Simulation summary

Calculations on Fe at the coincidence interface of Cu(111) with bcc Ta(110) (most stable site, one solute atom per 0.78 nm², matched at 14:10 surface cells, rotated by 10.2°, Ta strained by 3.1% and -2.7%) with r2SCAN meta-GGA (remark: an idealized interface, with no sites tried inside the Ta) yield a nearest Cu neighbor distance of the Fe solute of 2.48 Å, a nearest Ta neighbor distance of the Fe solute of 2.54 Å, an atoms-in-molecules (AIM) charge of the Fe solute atom of 0.13 e, a Hirshfeld spin moment of the Fe solute of 2.78 μ_B and a Voronoi volume of the Fe solute of 13.3 Å³.